* initially bare α-quartz SiO2(0001), closed by siloxane bridges, after adsorbing 0.7 HBr per nm², reaction HBr(g) → HBr(surface, split or whole), 1.44 nm² cell: HSE06//r²SCAN+rVV10 (remark: not checked against measurements; a rebuilt layer, which a real surface needn't reach) cumulative average reaction energy up to this coverage, starting from zero -0.64 eV
* sinoite (Si$_2$N$_2$O), vacant Si site (Va$_{Si}$), charge +1, spin 1/2, about C1 symmetry, nucleus: Si with 1 O at 1.64 Å and 3 N at 1.70 to 1.72 Å, 1.64 Å from the atom with the most spin: PBEsol on HSE06 geometries (remark: the state is in doubt) ∫(ρ↑ − ρ↓) dV over the atom's Voronoi cell -0.013 electrons
* amorphous InGaZnO_x (In/Ga/Zn molar ratio 2/1/1), O atom (neighbours Ga at 1.85 Å (which has 4 O), Ga at 1.89 Å (4 O), In at 2.40 Å (6 O); 2.05 Å from the defect) at an O vacancy (charge +1; the missing O was bonded to 1 In, 1 Ga and 1 Zn; nearest metals Zn at 1.7 Å, Ga at 2.0 Å, In at 2.2 Å, Ga at 2.8 Å and Zn at 3.5 Å): r2SCAN (remark: a learned potential made the glass; it may ionize in a larger cell; this form is never the stable one in HSE06) spin-up minus spin-down s-electron count in the atomic PAW sphere 0.005 electrons, p contribution to the atom's net spin in its projector augmented-wave (PAW) sphere 0.042 electrons
* zinc-blende SiC, B–vacancy defect pair (B$_{C}$–Va$_{C}$), charge-state-specific ground-state geometry: DD-r²SCAN (remark: not checked against measurements) lowest principal value of the elastic dipole tensor for q = +1, E$_F$ = E$_{VBM}$ (positive = expansive) 3.5 eV, middle principal elastic dipole moment at charge +1, Fermi level at VBM (sign convention: positive expands the crystal) 6.4 eV, highest principal component of the elastic dipole tensor, P$_{max}$ (charge state +1, Fermi level at the valence band maximum, positive for expansion of the host) 8.4 eV
* bare W(110), reaction HfCp(NMe2)3 → C11H22HfN3* + H* (by C-H scission; HfCp(NMe2)3 = (cyclopentadienyl)tris(dimethylamido)hafnium) at a full inhibitor layer of HCOOH (bound by HCOOH → CHO2* + ½ H2; 7.4 per nm²), 1.48 nm² cell: r²SCAN+rVV10 (remark: the inhibitors move aside, over an unknown barrier) length of the reacting C–H bond in the transition-state structure 1.51 Å, length of the reacting H–W bond in the transition-state structure 1.92 Å, length of the reacting C–W bond in the transition-state structure 3.31 Å
* bare (110) face of RuAl, N atom (bonded to H and 2 Si) of intact adsorbed SiMe3(NHSiMe3), surface coverage 1.00 nm⁻²: PBEsol ΔSCF on r²SCAN+rVV10 geometries (remark: its lab check passed, but had no case like this; at best metastable, as a reacted form is lower) N 1s BE (vs. E$_F$, one-point calibration to experiment) 397.80 eV
* unimolecular decomposition of SiF$_2$I$_2$(g) to SiF$_2$I(g) and I(g): PBE0-D3(BJ)//ωB97X-D3(BJ) (remark: not checked against measurements) dissociation energy at 0 K 3.14 eV
* bixbyite In$_2$O$_3$ [Ia-3, cubic], N–vacancy defect pair (N$_{O}$–Va$_{In}$), charge +4, C1 symmetry, local vibrational mode: the highest of 6 found about its light atoms: RPBE at r²SCAN's lattice (remark: its lab check passed, but had no case like this; further local modes may be missing) wave number within the harmonic approximation 1448 1/cm
* clean Ta(110) surface, surface Ta atom (bonded to 10 Ta, and to Cl and Al of the adsorbate; 0.1 Å above the adsorbate-free surface's top heavy atom) beside reacted AlCl3 (split into Al (on Ta) and 3 × Cl (on Ta)), surface coverage 0.81 nm⁻²: RPBE ΔSCF on r²SCAN+rVV10 geometries (remark: its lab check passed, but had no case like this; other products may be lower) Ta 4f7/2 BE (vs. E$_F$, one-point calibration to experiment) 22.10 eV, ΔE$_B$(Ta 4f7/2) relative to the substrate line 0.54 eV
* a-In-Ga-O (cation ratio In:Ga = 3:1), O atom (bonded to 3 In and 1 Ga; to 2 In and 1 Ga without the defect; 3.86 Å from the defect) at interstitial H (charge -1; as a hydroxyl; nearest metals Ga at 2.5 Å, In at 2.6 Å, In at 2.9 Å, Ga at 3.0 Å and In at 3.1 Å): LAK on r²SCAN geometries (remark: such values missed their lab check; a learned potential made the glass; metals trap two of the electrons, and in HSE06 such forms are almost never as stable as charge +1; the sign means little, as η is near 1) nuclear quadrupole coupling constant C_Q of ¹⁷O -3.22 MHz
* amorphous InGaZnO_x (In/Ga/Zn molar ratio 10/1/1), In atom (bonded to 5 O; 3.85 Å from the defect) at an O vacancy holding two H (charge +2; as one H on metal and a hydroxyl; the missing O was bonded to 3 In and 1 Zn; nearest metals In at 1.9 Å, In at 2.3 Å, Zn at 2.6 Å, In at 2.8 Å and In at 3.4 Å): HSE06 on r²SCAN geometries (remark: such values missed their lab check, which had only other elements; a learned potential made the glass) QCC C_Q for In-115 188 MHz
* 180° domain wall on (010) in polar orthorhombic (Pca21) Zr$_{0.929}$Si$_{0.071}$O$_2$, opposite tetragonal pattern on the two sides, polar layers in registry, local Pbca structure, one random alloy configuration, 168-site supercell: LDA on r²SCAN+rVV10 geometries (remark: not checked against measurements) domain wall formation energy (DWE) 12 mJ/m²